WCS (P6₃mc) by HSE06 -> calculated band-gap energy 0.81 eV
Ir₃Be₂Si (iridium beryllium silicide) (P3̄m1) by r2SCAN -> density 15.01 g/cm3, formation energy ΔEcp relative to the most competing phases -26 meV per atom, cohesive energy 6.36 eV per atom, density of states at the Fermi level 0.14 per eV per atom
InAlF₄ (indium aluminum fluoride) (P4/mbm) by r2SCAN+rVV10 -> formation enthalpy -3.19 eV per atom
OsBeSi (osmium beryllium silicide) (I4mm) by derived from r2SCAN, and from the RPA on the lowest face (on RPBE's orbitals, with r2SCAN's relaxation) -> Griffith fracture toughness (RPA) 1.62 MPa √m